First-principles data

Calculations on an m-ZrO2 (-111) slab in vacuum (P21/c, 5 cation layers) (at -3% biaxial strain, bare) with r2SCAN+rVV10 (remark: not checked against measurements) yield an in-plane σ_bulk parallel to the 6.56 Å cell edge at the same strain (σ > 0 in tension) of -13.12 GPa, an in-plane stress σ orthogonal to the 6.56 Å cell vector (bulk reference at the same strain, + tensile, − compressive) of -14.94 GPa, a magnitude of the in-plane shear stress along the 6.56 Å cell edge in the bulk crystal at the same strain of 1.81 GPa, a longitudinal surface stress along the 6.56 Å edge of the surface cell (negative if compressive) of 3.63 N/m, a surface stress perpendicular to the 6.56 Å cell edge (tensile positive) of 2.77 N/m and a surface shear stress magnitude along the 6.56 Å cell vector of 0.07 N/m.